Simulation summary

Formula; Functional; Remark; Bond dissociation energy at 0 K [eV]
dissociation of TaO(OH) into Ta(OH) and O in the gas phase; r²SCAN-D4//ωB97X-D3(BJ); not checked against measurements; 8.53
the gas-phase dissociation In(NCO) → In + NCO; ωB97M-V//ωB97X-D3(BJ); not checked against measurements; 4.13
gas-phase dissociation Ru(CO)(PMe3) → Ru(PMe3) + CO; ωB97M-V//ωB97X-D3(BJ); "not checked against measurements; far from the other functionals; a ground state's spin is unsure"; 1.86
gas-phase dissociation MoMeF2 → MoMeF + F; B2GP-PLYP-D3(BJ)//ωB97X-D3(BJ); not checked against measurements; 5.44
the gas-phase dissociation Cu(NEt2) → Cu + NEt2; ωB97M-V//ωB97X-D3(BJ); not checked against measurements; 1.97
dissociation of GaOI into GaI and O in the gas phase; B2GP-PLYP-D3(BJ)//ωB97X-D3(BJ); not checked against measurements; 3.32
dissociation of CrS3 into CrS2 and S in the gas phase; B2GP-PLYP-D3(BJ)//ωB97X-D3(BJ); "not checked against measurements; an electronic state is unsure"; 3.75
dissociation of TiCl3Br into TiCl3 and Br in the gas phase; ωB97M-V//ωB97X-D3(BJ); "not checked against measurements; unsure, as CCSD(T) disagrees"; 2.85